Calculated properties

DFT (PBEsol) predicts that In4Ga4As4Bi3Sb (R3m) has a B_0 of 49 GPa.

PET-OMat-S (machine-learned potential) gives Ti2HfCN2 (Imm2) a B_0 of 251 GPa.

PET-OMat-S (machine-learned potential) predicts that tetragonal Nb2VB3 (I4/mmm) has a B_0 of 231 GPa.

MACE-MPA-0 (machine-learned potential) gives Mg3Pr (Fm-3m) (remark: not the ground state) a B_0 of 39 GPa.

MEAM (force field) predicts that tetragonal MnFeNi (I4mm) (remark: not the ground state) has a B_0 of 161 GPa.

MACE-MPA-0 (machine-learned potential) gives rhombohedral Mg4CoO5 (R-3m) a B_0 of 157 GPa.

DFT (PBEsol) predicts that trigonal ordered CdTe0.125Se0.875 (P3m1) has a B_0 of 51 GPa.

PET-OMat-S+D3(BJ) (machine-learned potential) gives monoclinic ordered In0.75Ga0.25Se (Pm) a B_0 of 27 GPa.